Simulation summary

A Cl atom (bonded to Ta; Cl-Ta 2.36 Å) of intact adsorbed TaCl5 on adsorbate-free CoSi2(111) cut to expose an intact Si-Co-Si sandwich layer (surface coverage 0.91 nm⁻²) was studied in RPBE ΔSCF on r2SCAN+rVV10 geometries (remark: not checked against measurements; at best metastable, as a reacted form is lower; a charge-transfer final state, so the main line may lie higher), where its Cl 2p3/2 XPS chemical shift from Cl in the 2.27 Å Cl–Ta bond of gas-phase TaCl5 (work function of the adsorbate-free surface added) equals -3.26 eV.
A Cl atom (in ClMoO2; bonded to Mo) of the adsorbed product of the step MoO2Cl2 → MoO2Cl* + Cl* on pristine W(110) (surface coverage 0.88 nm⁻²) was studied in PBEsol ΔSCF on r2SCAN+rVV10 geometries (remark: not checked against measurements; the product may have lower forms), where its ΔBE(Cl 2p3/2) vs. Cl bonded to Mo in MoO2Cl2(g) (adsorbate-free surface work function Φ added) equals -3.61 eV.
A Cl atom (bonded to Al and 2 Ni of the surface) of reacted SnCl4 (split into Cl3Sn (on Al and Ni) and Cl (on Al and Ni)) on clean NiAl(110) surface (surface coverage 1.08 nm⁻²) was studied in r2SCAN ΔSCF on r2SCAN+rVV10 geometries (remark: not checked against measurements; other products may be lower), where its ΔBE(Cl 2p3/2) vs. Cl bonded to Sn in SnCl4(g) (adsorbate-free surface work function Φ added) equals -2.58 eV, its initial-state component of the Cl 2p3/2 binding energy shift with respect to Cl bound to Sn in gaseous SnCl4, vacuum-referenced by adding the adsorbate-free surface's work function equals 0.25 eV and its final-state contribution to the Cl 2p3/2 core-level shift relative to Cl bonded to Sn in gas-phase SnCl4, with the work function of the adsorbate-free surface added equals -2.83 eV.
A Cl atom (bonded to 3 Ru of the surface; one of 2 alike) of reacted SOCl2 (split into OS (on Ru) and 2 × Cl (on Ru)) on pristine Ru(0001) (surface coverage 0.99 nm⁻²) was studied in r2SCAN ΔSCF on r2SCAN+rVV10 geometries (remark: not checked against measurements; other products may be lower), where its ΔBE(Cl 2p3/2) vs. Cl bonded to S in SOCl2(g) (adsorbate-free surface work function Φ added) equals -2.57 eV, its initial-state component of the Cl 2p3/2 binding energy shift with respect to Cl bound to S in gaseous SOCl2, vacuum-referenced by adding the adsorbate-free surface's work function equals 0.37 eV and its final-state contribution to the Cl 2p3/2 core-level shift relative to Cl bonded to S in gas-phase SOCl2, with the work function of the adsorbate-free surface added equals -2.94 eV.
A Cl atom (bonded to Ti of the surface) of the adsorbed product of the step HfCl4 → HfCl3* + Cl* on clean TiN(100) surface (surface coverage 0.86 nm⁻²) was studied in PBEsol ΔSCF on r2SCAN+rVV10 geometries (remark: not checked against measurements; the program warned about the relaxation's electronic state; the product may have lower forms), where its ΔBE(Cl 2p3/2) vs. Cl bonded to Hf in HfCl4(g) (adsorbate-free surface work function Φ added) equals -5.21 eV.
A Cl atom (in Cl3Si; bonded to Si, and to Al of the surface) of reacted SiCl4 (split into Cl3Si (on Al and O) and Cl (on Al)) on bare alpha-Al2O3 (0001) (surface coverage 0.73 nm⁻²) was studied in r2SCAN ΔSCF on r2SCAN+rVV10 geometries (remark: not checked against measurements; other products may be lower), where its E_B(Cl 2p3/2) − E_B(Cl 2p3/2, Cl bonded to Si in SiCl4 gas) equals -0.85 eV, its initial-state Cl 2p3/2 chemical shift referenced to Si-bonded Cl in the free SiCl4 molecule equals 0.25 eV and its Cl 2p3/2 final-state shift (screening part only) vs. Si-bonded Cl in SiCl4(g) equals -1.10 eV.
A Cl atom (in Cl3OW; bonded to W) of reacted WOCl4 (split into Cl3OW (on Ir) and Cl (on Ir)) on pristine Ir(111) (surface coverage 0.98 nm⁻²) was studied in r2SCAN ΔSCF on r2SCAN+rVV10 geometries (remark: not checked against measurements; other products may be lower; a charge-transfer final state, so the main line may lie higher), where its ΔBE(Cl 2p3/2) vs. Cl bonded to W in WOCl4(g) (adsorbate-free surface work function Φ added) equals -2.03 eV and its final-state contribution to the Cl 2p3/2 core-level shift relative to Cl bonded to W in gas-phase WOCl4, with the work function of the adsorbate-free surface added equals -1.98 eV.
Within RPBE ΔSCF on r2SCAN+rVV10 geometries, a Cl atom (bonded to Si; one of 2 alike) of intact adsorbed SiCl4 on clean RuAl(110) surface (surface coverage 1.00 nm⁻²) (remark: not checked against measurements; at best metastable, as a reacted form is lower; a charge-transfer final state, so the main line may lie higher) is found to have a ΔBE(Cl 2p3/2) vs. Cl bonded to Si in SiCl4(g) (adsorbate-free surface work function Φ added) of -1.34 eV.
Within PBEsol ΔSCF on r2SCAN+rVV10 geometries, a Cl atom (in ClMoO2; bonded to Mo, and to Zn of the surface) of the adsorbed product of the step MoO2Cl2 → MoO2Cl* + Cl* on clean wurtzite ZnO(10-10) (surface coverage 0.75 nm⁻²) (remark: not checked against measurements; the product may have lower forms) is found to have an E_B(Cl 2p3/2) − E_B(Cl 2p3/2, Cl bonded to Mo in MoO2Cl2 gas) of -2.27 eV.
A Cl atom (bonded to 3 Cu of the surface; one of 3 alike) of the adsorbed product of the step MoCl3* → MoCl2* + Cl* (earlier: MoCl5 dissociates at its bond to Cl, then the fragment gives Cl to the face) on pristine Cu(111) (surface coverage 1.14 nm⁻²) was studied in RPBE ΔSCF on r2SCAN+rVV10 geometries (remark: not checked against measurements; the product may have lower forms), where its ΔBE(Cl 2p3/2) vs. Cl bonded to H in HCl(g) (adsorbate-free surface work function Φ added) equals -4.41 eV.
A Cl atom (in CH3AlCl; bonded to Al) of reacted AlMe2Cl (split into CH3AlCl (on Ge) and CH3 (on Ge)) on clean Ge(100)-p(2×2) surface with asymmetric dimers (surface coverage 0.78 nm⁻²) was studied in HSE06 ΔSCF on r2SCAN+rVV10 geometries (remark: not checked against measurements; other products may be lower), where its core-level Cl 2p3/2 binding-energy shift (relative to Cl bonded to Al in gaseous AlMe2Cl) equals -2.15 eV.
A Cl atom (bonded to Ge; Cl-Ge 2.37 Å; one of 2 alike) of intact adsorbed GeCl4 on β-Si3N4 (0001) with surface densities of 6.0 nm⁻² for NH2 and 6.0 nm⁻² for NH (surface coverage 0.67 nm⁻²) was studied in HSE06 ΔSCF on r2SCAN+rVV10 geometries (remark: not checked against measurements; a bond of the surface opens), where its E_B(Cl 2p3/2) − E_B(Cl 2p3/2, Cl bonded to Ge in GeCl4 gas) equals -5.00 eV.
A Cl atom (in C2H5Cl3Mo; bonded to Mo; accepting an H bond from O) of the adsorbed product of the step O-MoCl4* + BEt3 → O-MoEtCl3* + BEt2Cl (earlier: MoCl5 binds at O-H and loses Cl as HCl) on α-cristobalite SiO2 (101) with silanol number α_OH = 4.9 nm⁻² (single silanols) (surface coverage 0.61 nm⁻²) was studied in HSE06 ΔSCF on r2SCAN+rVV10 geometries (remark: not checked against measurements; the product may have lower forms), where its E_B(Cl 2p3/2) − E_B(Cl 2p3/2, Cl bonded to H in HCl gas) equals -2.12 eV.
A Cl atom (bonded to 3 Co of the surface) of reacted ClF3 (split into Cl (on Co) and 3 × F (on Co)) on pristine Co(0001) (surface coverage 1.19 nm⁻²) was studied in r2SCAN ΔSCF on r2SCAN+rVV10 geometries (remark: not checked against measurements; other products may be lower), where its Cl 2p3/2 CLS relative to Cl coordinated to 3 F in an isolated ClF3 molecule, with the pre-adsorption surface work function added equals -9.24 eV, its initial-state Cl 2p3/2 binding energy shift (vs. Cl bound to 3 F in gaseous ClF3, work function of the adsorbate-free surface added) equals -5.38 eV and its screening contribution to the Cl 2p3/2 binding energy shift with respect to Cl bound to 3 F in gaseous ClF3, with the work function of the adsorbate-free surface added equals -3.86 eV.
Within PBEsol ΔSCF on r2SCAN+rVV10 geometries, a Cl atom (bonded to Ta; Cl-Ta 2.35 Å) of intact adsorbed TaCl5 on clean NiSi(010) slab (Miller indices referred to the Pnma cell with b shortest) (surface coverage 0.89 nm⁻²) (remark: not checked against measurements; the thin slab distorts; the surface is metastable, as it has a lower form; at best metastable, as a reacted form is lower; a charge-transfer final state, so the main line may lie higher) is found to have a Cl 2p3/2 XPS chemical shift from Cl in the 2.27 Å Cl–Ta bond of gas-phase TaCl5 (work function of the adsorbate-free surface added) of -3.32 eV.
A Cl atom (in BCl2; bonded to B; one of 2 alike) of reacted BCl3 (split into BCl2HO (with OH from the slab, with no bond to the surface) and Cl (on Si)) on Si(100)-(2×1), with one OH and one H on each dimer, and every OH on the same side of the row (coverage 0.85 per nm²) was studied in HSE06 ΔSCF on r2SCAN+rVV10 geometries (remark: not checked against measurements; other products may be lower), where its E_B(Cl 2p3/2) − E_B(Cl 2p3/2, Cl bonded to B in BCl3 gas) equals -2.32 eV.
Within PBEsol ΔSCF on r2SCAN+rVV10 geometries, a Cl atom (in ClMoO2; bonded to Mo) of the adsorbed product of the step MoO2Cl2 → MoO2Cl* + Cl* on pristine (-111) facet of m-HfO2 (surface coverage 0.76 nm⁻²) (remark: not checked against measurements; the product may have lower forms) is found to have an E_B(Cl 2p3/2) − E_B(Cl 2p3/2, Cl bonded to Mo in MoO2Cl2 gas) of -1.66 eV.
Within PBEsol ΔSCF on r2SCAN+rVV10 geometries, a Cl atom (in Cl3Hf; bonded to Hf) of the adsorbed product of the step O-H* + HfCl4 → O-HfCl3* + HCl on hydroxylated m-ZrO2(-111) at a bridging OH coverage of 4.5 nm⁻² (surface coverage 0.75 nm⁻²) (remark: not checked against measurements; the product may have lower forms) is found to have an E_B(Cl 2p3/2) − E_B(Cl 2p3/2, Cl bonded to Hf in HfCl4 gas) of -2.92 eV.
A Cl atom (bonded to 3 Mo of the surface; one of 2 alike) of the adsorbed product of the step SiH2Cl* → SiH2* + Cl* (earlier: SiH2Cl2 dissociates at its bond to Cl) on pristine Mo(110) (surface coverage 0.89 nm⁻²) was studied in r2SCAN ΔSCF on r2SCAN+rVV10 geometries (remark: not checked against measurements; the product may have lower forms), where its ΔBE(Cl 2p3/2) vs. Cl bonded to Si in SiH2Cl2(g) (adsorbate-free surface work function Φ added) equals -2.46 eV, its initial-state component of the Cl 2p3/2 binding energy shift with respect to Cl bound to Si in gaseous SiH2Cl2, vacuum-referenced by adding the adsorbate-free surface's work function equals 0.94 eV and its final-state contribution to the Cl 2p3/2 core-level shift relative to Cl bonded to Si in gas-phase SiH2Cl2, with the work function of the adsorbate-free surface added equals -3.40 eV.
A Cl atom (bonded to Al of the surface) of reacted SiCl4 (split into Cl3Si (on Al and N) and Cl (on Al)) on clean AlN(10-10) surface (surface coverage 1.08 nm⁻²) was studied in r2SCAN ΔSCF on r2SCAN+rVV10 geometries (remark: not checked against measurements; other products may be lower), where its E_B(Cl 2p3/2) − E_B(Cl 2p3/2, Cl bonded to Si in SiCl4 gas) equals -3.16 eV, its initial-state Cl 2p3/2 chemical shift referenced to Si-bonded Cl in the free SiCl4 molecule equals -1.74 eV and its Cl 2p3/2 final-state shift (screening part only) vs. Si-bonded Cl in SiCl4(g) equals -1.42 eV.
Within PBEsol ΔSCF on r2SCAN+rVV10 geometries, a Cl atom (in Cl2MoO; bonded to Mo; one of 2 alike) of the adsorbed product of the step MoO2Cl2 → MoOCl2* + O* on pristine Pt(111) (surface coverage 0.94 nm⁻²) (remark: not checked against measurements; the program warned about the relaxation's electronic state; the product may have lower forms) is found to have a ΔBE(Cl 2p3/2) vs. Cl bonded to Mo in MoO2Cl2(g) (adsorbate-free surface work function Φ added) of -2.75 eV.
A Cl atom (bonded to Zr, and to Ga of the surface) of intact adsorbed ZrCl4 on clean amorphous InGaZnO4 surface (surface coverage 0.86 nm⁻²) was studied in r2SCAN ΔSCF on r2SCAN+rVV10 geometries (remark: not checked against measurements; one small patch, and a learned potential made the glass), where its E_B(Cl 2p3/2) − E_B(Cl 2p3/2, Cl bonded to Zr in ZrCl4 gas) equals -1.34 eV, its initial-state Cl 2p3/2 chemical shift referenced to Zr-bonded Cl in the free ZrCl4 molecule equals -0.12 eV and its Cl 2p3/2 final-state shift (screening part only) vs. Zr-bonded Cl in ZrCl4(g) equals -1.22 eV.
A Cl atom (in Cl4Ta; bonded to Ta) of reacted TaCl5 (split into Cl4Ta (on Si and Ti) and Cl (on Ti)) on clean C54-TiSi2(001) slab (surface coverage 0.64 nm⁻²) was studied in RPBE ΔSCF on r2SCAN+rVV10 geometries (remark: not checked against measurements; the thin slab distorts; the surface is metastable, as it has a lower form; other products may be lower), where its Cl 2p3/2 binding energy plus the adsorbate-free surface's work function, minus the mean 2p3/2 binding energy of the inequivalent Cl atoms bonded to Ta in gaseous TaCl5 equals -3.40 eV.
Within RPBE ΔSCF on r2SCAN+rVV10 geometries, a Cl atom (bonded to Si; one of 2 alike) of intact adsorbed Si2Cl6 on pristine Rh(111) (surface coverage 1.01 nm⁻²) (remark: not checked against measurements; at best metastable, as a reacted form is lower; a charge-transfer final state, so the main line may lie higher) is found to have a ΔBE(Cl 2p3/2) vs. Cl bonded to Si in Si2Cl6(g) (adsorbate-free surface work function Φ added) of -1.65 eV.